Calculated properties

[r2SCAN+rVV10] trigonal Bi2Ge2S5 (P-3m1): number of 6s electrons per bismuth atom in filled states = 2.0, band center ε_6s − E_VBM of occupied Bi states = -10.55 eV, number of 6p electrons per bismuth atom in filled states = 2.2, number of 4s electrons per germanium atom in filled states = 1.9, band center ε_4s − E_VBM of occupied Ge states = -6.69 eV, number of 4p electrons per germanium atom in filled states = 1.8
[r2SCAN+rVV10] monoclinic K3TlU2Se6 (C2/m): number of 5f electrons per uranium atom in filled states = 2.9, band center ε_5f − E_VBM of occupied U states = -0.70 eV, number of 4p electrons per selenium atom in filled states = 4.6, band center ε_4p − E_VBM of occupied Se states = -2.25 eV
[r2SCAN meta-GGA] KSc2F7 (Cmmm): number of 3p electrons per potassium atom in filled states = 6.0, band center ε_3p − E_VBM of occupied K states = -9.30 eV, number of 3d electrons per scandium atom in filled states = 1.0, band center ε_3d − E_VBM of occupied Sc states = -2.37 eV, number of 2p electrons per fluorine atom in filled states = 5.6, band center ε_2p − E_VBM of occupied F states = -1.60 eV
[r2SCAN meta-GGA] cubic NbIrCuIn (F-43m): number of 5s electrons per indium atom in filled states = 1.1, band center ε_5s − E_VBM of occupied In states = -7.06 eV, number of 5p electrons per indium atom in filled states = 2.5, band center ε_5p − E_VBM of occupied In states = -3.67 eV
[r2SCAN meta-GGA] PtSbS (Pca21): number of 3p electrons per sulfur atom in filled states = 4.5, occupied S 3p band center relative to the Fermi level = -4.20 eV
[r2SCAN meta-GGA] tetragonal LaCo2BP (I4mm): number of 2p electrons per boron atom in filled states = 2.5, occupied B 2p band center relative to the Fermi level = -3.53 eV, number of 3p electrons per phosphorus atom in filled states = 3.6, occupied P 3p band center relative to the Fermi level = -4.55 eV
[r2SCAN meta-GGA] cubic ZnTi2Se4 (Fd-3m): number of 3d electrons per zinc atom in filled states = 10, occupied Zn 3d band center relative to the Fermi level = -7.63 eV, number of 3d electrons per titanium atom in filled states = 2.7, occupied Ti 3d band center relative to the Fermi level = -2.38 eV, number of 4p electrons per selenium atom in filled states = 4.8, occupied Se 4p band center relative to the Fermi level = -3.50 eV
[r2SCAN meta-GGA] Ca2AuGe2Si (Fmmm): number of 5d electrons per gold atom in filled states = 9.7, occupied Au 5d band center relative to the Fermi level = -5.60 eV, number of 4s electrons per germanium atom in filled states = 1.4, occupied Ge 4s band center relative to the Fermi level = -9.33 eV, number of 4p electrons per germanium atom in filled states = 3.5, occupied Ge 4p band center relative to the Fermi level = -3.30 eV